A Ga atom (bonded to 5 O at 1.84 to 2.00 Å) in amorphous In-Ga-Zn oxide (In:Ga:Zn = 1:2:1) (defect-free, quenched sample 8) was studied in r2SCAN with semicore states (remark: such values missed their lab check; a learned potential made the glass), where its ⁷¹Ga NMR quadrupolar coupling parameter C_Q equals -9.2 MHz.
Within RPBE, Mg substituting for Cu at the Σ5 (310)[001] symmetric tilt grain boundary in fcc Cu (one Mg atom per 0.20 nm² of boundary, pulled along its normal at 0 K with the lateral lattice held, 40-site bicrystal 3.6 Å across at its narrowest with boundaries 12 Å apart, strain counted from the clean bicrystal's length, tension positive) is found to have a normal component of stress at 0% extension of -1.7 GPa, a normal component of stress at 3% extension of 2.5 GPa, a normal component of stress at 6% extension of 5.7 GPa, a normal component of stress at 9% extension of 8.5 GPa, a normal component of stress at 12% extension of 10.7 GPa and a normal component of stress at 15% extension of 12.0 GPa.
A Zn atom (with a share of the trapped electrons; neighbours O at 1.94, 1.98 and 2.46 Å; nearest metal Ga at 2.42 Å; 1.51 Å from the defect) at an O vacancy with one H 2.8 Å away (charge -1; as H on metal; the missing O was bonded to 1 Ga and 2 Zn; the metals nearest to the vacant site are Zn at 1.5 Å, Ga at 1.6 Å, Zn at 1.9 Å, Zn at 3.2 Å and Zn at 3.5 Å) in amorphous Ga-Zn oxide (Ga:Zn = 1:5) was studied in LAK ΔSCF on r2SCAN geometries (remark: not checked against measurements; a learned potential made the glass; metals trap two of the electrons, and in HSE06 such forms are almost never as stable as charge +1; without the cell's charged background, about 0.2 eV higher per unit of positive charge), where its ΔE_B(Zn 2p) with respect to the pristine-film Zn average equals 0.20 eV.
Within PBEsol on HSE06 geometries, the sodium-copper pair (Na_{Zn}–Cu_{Zn}) in wurtzite zinc(II) oxide (P63mc, #186) (charge -1, spin 1/2, about Cs symmetry, nucleus: Na with 4 O at 2.18 to 2.22 Å, part of the defect, 3.11 Å from the atom with the most spin) (remark: the isotropic part lacks core polarization) is found to have an a_iso(²³Na) of 0.23 MHz and a ²³Na dipolar hyperfine coupling T (A∥ = a_iso + 2T) of 0.88 MHz.
the step cyclo[CH(SiI2)CHCHCHCH]* → (C5H5)* + SiI2* on Sc/Si-terminated ScSi(010) (axes c < a < b) was studied in rev-vdW-DF2 (remark: a reactant or product has no intact minimum; further bonds break past the saddle), where its TS Si···C distance (bond cleavage) equals 2.80 Å, its ν‡ (magnitude of the imaginary frequency, fixed slab) equals 121 cm-1, its total net Bader charge of the adsorbed species in the TS geometry equals -1.31 e and its ΔE_ZPE‡ for the forward reaction equals 0.04 eV.
lateral H transport along the coincidence interface of the (111) face of Cu with the Si-terminated (111) face of 3C-SiC (coincidence-site match of 13:9 surface cells, θ = 13.9°, SiC strain -1.4%, -1.4%) was studied in RPBE (remark: the same calculation in r2SCAN missed its lab check; an idealized interface), where its energy difference between substitutional H and the most stable state of H there equals 0.33 eV and its excess energy of H on an interstitial site over the most favorable H configuration there equals 0.00 eV.
C substituting for Si at the tetragonal WSi2(110)/Ta-terminated WC-type TaN(0001) coincidence interface (one impurity atom per 0.71 nm², near-coincidence match of 4:9 surface cells, in-plane rotation 0.2°, misfit accommodated by straining TaN 3.1% and 2.3%) was studied in RPBE (remark: the same calculation in r2SCAN missed its lab check; an idealized interface, with no sites tried inside the TaN; the conductor would break within itself first), where its Rice-Wang strengthening energy per solute atom (positive = strengthening, negative = embrittling), solute remaining on the WSi2 surface equals 0.62 eV.
Within HSE06, C on O's site in rutile SnO2 (P42/mnm) (charge +3, spin 1/2, about C1 symmetry, nucleus: O with 3 Sn at 2.03 to 2.12 Å, 2.75 Å from the atom with the most spin) (remark: this charge is never the stable one; a lower, rearranged state exists) is found to have an isotropic ¹⁷O HFCC of -25.6 MHz, an electron–nuclear dipolar coupling constant T for ¹⁷O (A∥ = A_iso + 2T) of -9.37 MHz, a ¹⁷O quadrupole coupling constant of 6.43 MHz, an asymmetry parameter η of 0.47, a spin density integrated over the atom's Voronoi cell of 0.056 electrons and an integrated s spin density inside the atomic PAW sphere of 0.003 electrons.
Within PBEsol on r2SCAN geometries, cadmium diffusion via vacancies in niobium metal (Nb) (Im-3m, #229) (replacing niobium, with a niobium-site vacancy as its partner) (remark: the same calculation in r2SCAN missed its lab check on differences between solutes) is found to have an activation energy for diffusion including vacancy formation, thermal equilibrium vacancies of 3.32 eV and a diffusion activation energy at constant vacancy concentration of 0.46 eV.
Within DD-RSH-CAM, a niobium substitutional on aluminum (Nb_{Al}) in Al8SbAs7 (F-43m, #216) (ordered-alloy host, Wyckoff position 16e, coordinated by 4 As atoms (mean bond length 2.48 Å)) is found to have a spectral width of the emission at T = 300 K (e⁻ capture, initial q = +1) of 0.22 eV.
Within HSE06 on r2SCAN geometries, an O atom (bonded to 2 Ga and 1 Zn; 3.08 Å from the defect) at an O vacancy (charge 0; the missing O was bonded to 2 In and 2 Zn; nearest metals Zn at 1.4 Å, In at 1.8 Å, Zn at 2.3 Å, In at 3.1 Å and Zn at 3.2 Å) in amorphous oxide with a metal composition of In:Ga:Zn = 1:3:2 (remark: such values missed their lab check; a learned potential made the glass) is found to have an electric quadrupole coupling constant C_Q of the O-17 nucleus of 5.54 MHz.
Within r2SCAN-D4//ωB97X-D3(BJ), the gas-phase dissociative ionization e⁻ + SiH2(NMe2) → SiH2 + NMe2⁺ (rearranged) + 2 e⁻ (remark: not checked against measurements) is found to have a thermodynamic threshold energy at 0 K of 9.09 eV.
The silicon-lanthanum pair (Si_{Hf}–La_{Hf}) in hafnium dioxide (HfO2) (Pca21, #29) (charge 0, spin 1/2, about C1 symmetry, nucleus: O with 1 O at 2.09 Å and 3 Hf at 2.14 to 2.23 Å, with the most spin) was studied in HSE06 (remark: a lower, rearranged state exists; the electron may be partly the host's own), where its N_p↑ − N_p↓ in the atom's PAW sphere equals 0.536 electrons.
Within ωB97M-V/SMD//B3LYP-D4, aqueous-phase Si–Ge bond scission by HF + H3O⁺ in the SiGe model cluster SiH2(OH)-GeH3 (3 extra explicit H2O, [preassociated etchant] = 1 M, associative alternative to the lowest-energy path found) (remark: this method missed its lab check; ωB97M-V's barriers for Ge and SiGe are far above those from measured etch rates) is found to have an activation free energy at 25 °C (largest rise from the reactants or any earlier minimum) of 93.0 kJ mol⁻¹.
the elementary step Nb(CH3)3Cl2* → Nb(CH3)2Cl2* + CH3* over the Si termination of NbSi2(10-12) covered by an additional 13.7 Si atoms per nm² (supercell area of 1.53 nm²) was studied in r2SCAN+rVV10//rev-vdW-DF2 (remark: the same calculation in rev-vdW-DF2 missed its lab check on clean surfaces' barriers; an adsorbed state may be short-lived; a ligand has nearly left the adsorbed molecule; the layer has a lower arrangement that the search missed; the barrier may be too high, as the path starts above the reactants' lowest state), where its E_TS − E_IS, with the adsorbed reactant as initial state equals 0.88 eV.
Within TASK, an Al-vacancy defect near the interface of pseudomorphically strained Al0.5Ga0.5N on GaN(0001) (d = 4.1 Å from interface 1 into Al0.5Ga0.5N, the Ga face (0001) of GaN against Al0.5Ga0.5N, 4-fold N coordination) (remark: one site in one model; the defect moves or rebonds away from this site; not converged with the cell's size; the same calculation in HSE06 missed its lab check) is found to have an effective U for charge state +3 of 1.05 eV.
Within transition-state theory on RPBE with PBEsol's prefactor, a single Ag adatom at a B step (with a triangular microfacet) of Pd(111) (remark: the same calculation in r2SCAN+rVV10 missed its lab check on barriers; the slab's magnetism may be an artefact; the prefactor is assumed, and may be tenfold off) is found to have an exchange rate per path for step descent at 25 °C of 79000 s⁻¹, an exchange rate per path for step descent at 100 °C of 2.3e+06 s⁻¹, an exchange rate per path for step descent at 250 °C of 1e+08 s⁻¹ and an exchange rate per path for step descent at 400 °C of 8.6e+08 s⁻¹.
Within HSE06, an iridium substitutional on cadmium (Ir_{Cd}) in wurtzite cadmium(II) sulfide is found to have a minimum Ir–S interatomic distance in charge state +2 of 2.25 Å and a magnitude of the Ir displacement from its lattice site for defect charge +2 of 0.09 Å.
Within optB88-vdW//rev-vdW-DF2, dissociation of adsorbed CH3CHCH2 into CH3CHCH* and H* on Al-terminated NiAl(100) (remark: not checked against measurements) is found to have a reaction energy relative to isolated adsorbed species, without coadsorbate interactions of 0.06 eV.
A Ga atom (bonded to 4 O at 1.77 to 1.93 Å) in gallium zinc oxide (amorphous, 5 Ga per 1 Zn) (undefected host, quenched structure no. 3) was studied in r2SCAN with semicore states (remark: such values missed their lab check; a learned potential made the glass), where its ⁷¹Ga NMR quadrupolar coupling parameter C_Q equals -35.8 MHz.
Within PBEsol on r2SCAN geometries, an extra Hf atom in amorphous Ir45Ta55 (relaxed from the largest voids, mean over sites) (remark: the same calculation in r2SCAN missed its lab check; a learned potential made the glass; single hops understate the barrier to diffusion) is found to have a lowest barrier for a single hop of 1.36 eV.
Within ωB97M-V/SMD//B3LYP-D4, the first intermediate in the aqueous cleavage of the Ti-O bond of Ti(OH)3-OTi(OH)3 (a cluster model of TiO2) by oxalic acid (3 further explicit waters, etchant at 1 mol/L, a path on which the metal first binds the new group; at this point: with the bond whole and a new group other than water on the metal) is found to have a Wiberg index of the scissile Ti–O bond to the leaving group of 0.98, an intrinsic atomic orbital (IAO) charge on the Ti center of 1.48 e and a leaving-oxygen IAO charge of -0.71 e.
Within LAK + Landauer transport, S at the interface of a Σ7 (0001) twist bicrystal of hcp Ru (occupying Ru lattice sites, 2.26 solutes per nm²) (remark: the same calculation in r2SCAN missed its lab check on pure metals' clean boundaries; the solute changed the boundary's structure; may not be converged) is found to have a RA_doped − RA_clean of 0.027 fΩ m², an ASR (area-specific resistance) of 0.660 fΩ m², a mean reflection coefficient for electrons of 52.8 % and a Landauer G/A of 0.7999 ×10¹⁵ S/m².
Within r2SCAN molecular dynamics, the recoil ejection of AlF2 from the surface of rearranged form of amorphous Al2O3 with OH, then modified (added HF: 5.4 per nm²) (kick along the outward normal to the group AlF2 as a whole, which has 2 Al-O and 1 Al-F bonds to the surface and whose Al lies 1.29 Å below the highest atom, 1.11 nm² cell at 0 K, one trajectory after a recoil of 10.2 eV, the departing fragment being the kicked atoms with any ligands that hung on them, less any that have broken away) (remark: may be off, as the trajectory didn't conserve energy well; a learned potential made the glass) is found to have a restoring force on the departing fragment at 135.04 fs of -0.33 eV/Å, a restoring force on the departing fragment at 165.04 fs of -1.31 eV/Å, a restoring force on the departing fragment at 189.19 fs of 2.01 eV/Å, a restoring force on the departing fragment at 221.09 fs of 0.21 eV/Å and a restoring force on the departing fragment at 269.17 fs of -0.07 eV/Å.
Within ωB97M-V with measured sublimation enthalpies and rev-vdW-DF2's formation energy of the solid, the reaction Ti(N(CH3)2)3Cp(g) + 2 SiH2Cl2(g) → TiSi2(s) + CpH(g) + 3 CH3NCH2(g) + H2(g) + 4 HCl(g) (remark: this method missed its lab check) is found to have a reaction enthalpy at 298 K of 6.02 eV.
Within r2SCAN-D4//rev-vdW-DF2, solid Ti(C5H4tBu)(C5H7N2)Cl2 (C5H7N2 has SMILES Cc1cc(C)[n-]n1) (molecular crystal, sp. gr. P-1, Z(primitive) = 2) (remark: the same calculation in rev-vdW-DF2 missed its lab check on differences between like compounds; melting and decomposition are ignored; this method overstates metal-organics' vapor pressures, on average over tenfold) is found to have a log10(p_vap/Pa) at 25 °C of -1.5, a log10(p_vap/Pa) at 100 °C of 2.4, a log10(p_vap/Pa) at 150 °C of 4.2, a log10(p_vap/Pa) at 200 °C of 5.6 and a sublimation temperature T_sub at a vapour pressure of 1 mmHg of 367 K.
Within HSE06, S on P's site next to a vacancy of Ga in zinc-blende GaP (F-43m) (charge -1, spin 1/2, about Cs symmetry, nucleus: P with 3 Ga at 2.33 to 2.37 Å, with the most spin, mean of 2 alike) is found to have a spin density integrated over the atom's Voronoi cell of 0.334 electrons, an integrated s spin density inside the atomic PAW sphere of 0.025 electrons, a N_p↑ − N_p↓ in the atom's PAW sphere of 0.178 electrons and a d contribution to the site's PAW-sphere spin magnetisation of -0.001 electrons.
Within LAK with a full core hole on r2SCAN geometries, an O atom (neighbours Ga at 1.91 Å (which has 4 O), Zn at 2.00 Å (4 O), Zn at 2.11 Å (4 O), In at 2.17 Å (4 O)) in amorphous oxide with a metal composition of In:Ga:Zn = 2:1:3 (pristine structure from quench run 3, 1 eV line broadening, absolute energy scale set by the measured peak of ZnO) (remark: not checked against measurements; a learned potential made the glass) is found to have an O K-edge XAS peak cross-section (1st of 5 peaks) of 1.02 Mb, an O K-edge absorption cross section at the 2nd of 5 peaks of 1.04 Mb, an oxygen K-edge X-ray absorption cross section at peak 3 of 5 of 0.65 Mb, a cross section at the 4th of 5 maxima in the O K-edge XANES of 0.39 Mb and a cross section at the 5th of 5 maxima in the O K-edge XANES of 0.38 Mb.
a C dangling bond (backed by three Si, a C adatom over a second-layer C) with added OH near the interface of SiO2 on the polar faces of 4H-SiC (0.4 Å into the amorphous SiO2 from interface 1, the Si face (0001) of 4H-SiC against SiO2) was studied in r2SCAN (remark: one site in one model; shallow levels aren't counted; a lower structure may be missing; the defect moves or rebonds away from this site; its depth differs with its charge), where its equilibrium defect charge at E_F − E_V = 0, referenced to the 4H-SiC valence band equals 2 e and its q(E_F = E_C), 4H-SiC equals 0.00 e.
Dissolved In in ZrC (Fm-3m) (rich limits set by the pure elements or spontaneous vacancies, ignoring other compounds) was studied in optB86b-vdW on r2SCAN geometries (remark: not checked against measurements), where its equilibrium interstitial diffusion activation energy Q in the Zr-rich limit, measured from its lowest-energy site equals 7.33 eV and its equilibrium interstitial diffusion activation energy Q in the C-rich limit, measured from its lowest-energy site equals 7.60 eV.
a lone Rh adatom on the dehydroxylated, siloxane-reconstructed α-quartz SiO2(0001) surface was studied in r2SCAN+rVV10 (remark: this method missed its lab check on metal adatoms; the adatom is metastable, as it's lower once it enters or rearranges the surface; functionals disagree on its spin), where its adatom adsorption energy, E_ads = E(slab+atom) − E(slab) − E(atom) equals -0.348 eV.
A Ga atom (bonded to 4 O; 3.95 Å from the defect) at an O vacancy holding one H (charge -1; as H on metal; the missing O was bonded to 3 In and 1 Ga; nearest metals In at 1.6 Å, Ga at 1.7 Å, In at 2.4 Å, In at 2.4 Å and Ga at 3.6 Å) in indium gallium oxide (amorphous, 1 In per 1 Ga) was studied in LAK on r2SCAN geometries (remark: such values missed their lab check; a learned potential made the glass; metals trap two of the electrons, and in HSE06 such forms are almost never as stable as charge +1), where its ⁷¹Ga NMR quadrupolar coupling parameter C_Q equals 16.3 MHz.